| Formula | Space group | Theory | Heat of formation [eV per atom] | observed |
|---|---|---|---|---|
| SiO2 | I4/mcm | r2SCAN | -3.00 | SiO2 (low quartz (α-quartz), P3121): formation enthalpy = -910.9 kJ/mol (298 K) |
| Mg2PtAg | Pmmm | r2SCAN | -0.56 | - |
| cubic CuCoMn4S8 | F-43m, no. 216 | r2SCAN | -0.81 | - |
| Al4Pu4O11 | Pm | r2SCAN | -3.27 | - |
| Ca3In2Ge3O12 | Ia-3d | r2SCAN | -2.42 | - |
| Ba3ZrNb4O15 | P4bm | r2SCAN | -3.20 | - |
| Fe2Pd6Ge | Fmmm | r2SCAN | -0.24 | - |
| tetragonal Zr2NiRuBi2 | I-42d, no. 122 | r2SCAN | -0.54 | - |
| BaAgInSn2 | I4mm | r2SCAN | -0.46 | - |
| Na2CaGe6O14 | C2 | r2SCAN | -2.02 | - |
| tetragonal DyFe2Ge2 | I4/mmm, no. 139 | r2SCAN | -0.48 | - |
| SrMg2IrZn | P4/mmm | r2SCAN | -0.27 | - |
| Ca5N2Se2 | C2/m | r2SCAN | -1.49 | - |
| orthorhombic SrPtCuIn5 | Imm2, no. 44 | r2SCAN | -0.44 | - |
| tetragonal Y2Ru5Al9 | I4/mmm, no. 139 | r2SCAN | -0.73 | - |
| K2TlAgBr5 | Cmc21 | r²SCAN+rVV10 | -1.19 | - |